Computed values

Calculations on Zr4CuAu3AlGa3 (space group R3m) with LDA (remark: doubtful: it includes the strain energy of another functional's geometry) yield an energy of mixing from Zr4Au4AlGa3 and Zr4Cu4AlGa3 in the P-43m structure of 11.09 meV/atom.